DFT results

We ran SevenNet-0 (machine-learned potential) on PbMgGe2N4 (Cm, No. 8) (remark: without LO-TO splitting) and found that its ω_max(Γ) is 716 cm^-1.